Calculated properties

Zn5S2Te3 in I-4m2, No. 119
functional: PET-OMat-S (machine-learned potential)
frequency of the lowest Γ-point optical mode (negative values denote imaginary frequencies): 43.83 cm-1

CsKSiF2Br2Cl2 in F222, No. 22
functional: DFT (LDA)
computed band gap: 3.62 eV

Ni3Cu2Ga in P-3m1
functional: HSE12s
computed band gap: 0.00 eV

Nb12Fe2PdRu in Fm-3
functional: DFT (PBEsol)
near-Fermi-level density of states (DOS, window half-width ≈ 0.4 eV): 0.868 states/eV per atom
formation energy referenced to the Pm-3 phases of Nb6FeRu and Nb6FePd: -6.690 meV per atom

Y3RhPd2InSn2 in Amm2, No. 38
functional: AM05
remark: doubtful: it includes the strain energy of another functional's geometry
formation energy from the elements: -0.91 eV atom⁻¹

(1 0 0) NpRu2Si2 surface in I4/mmm, No. 139, slab thickness = 8.2 Å
functional: DFT (PBEsol)
electron work function: 4.41 eV

(1 1 0) Ag8In2Sn surface in C2/m, No. 12, slab thickness = 8.1 Å
functional: MGGAC
electron work function: 4.20 eV

CaY4Rh5 in P4/mmm, No. 123
functional: N12-SX
near-Fermi-level density of states (DOS, window half-width ≈ 0.2 eV): 0.228 states/eV per atom

(10-10) ReB2-type RuB2 surface, slab thickness = 10.0 Å
functional: WC
remark: doubtful
near-Fermi-level density of states (DOS, window half-width ≈ 0.2 eV): 0.375 states/eV per atom

LaAuGaAl2, thin film exposing the (100) face, thickness ≈ 9 Å, indexed as {100} in the underlying tetragonal cell, Zn substituted for the outermost Al
functional: BEEF-vdW
electron work function: 3.93 eV

zinc-blende ZnS in F-43m, No. 216, Mn replacing Zn (Mn_Zn), 1/16 substitution
functional: PBEsol+DMFT
maximum long-time d-shell magnetic moment in the paramagnetic phase: 4.787 Bohr magnetons
largest equal-time local magnetic moment of any d shell: 4.810 Bohr magnetons

Ca3FeO in Pm-3m
functional: PET-OMat-S (machine-learned potential)
GH: 26.48 GPa
Hill-averaged Young's modulus: 65.12 GPa
c11: 65.87 GPa
c12: 27.28 GPa
c44: 32.73 GPa
Voigt-Reuss-Hill Poisson ratio ν_VRH: 0.230

(11-20) Li2Ba2PSb surface in P-6m2, No. 187, slab thickness = 4.7 Å
functional: DFT (LDA)
ionization energy: 2.95 eV

rock-salt InAs in Fm-3m, No. 225, Ge replacing As (Ge_As), 1/16 substitution
functional: PET-OMAD-S (machine-learned potential)
substitution energy E_sub: 0.59 eV

Co2Ni3Pt5Cu6 in P1, No. 1
functional: MACE-MPA-0 (machine-learned potential)
mean atomic volume: 13.0 Å^3/atom

(1 0 0) Zr2NbSi2 surface in P4/mbm, No. 127, slab thickness = 10.3 Å
functional: HSEsol
near-Fermi-level density of states (DOS, window half-width ≈ 0.2 eV): 0.578 states/eV per atom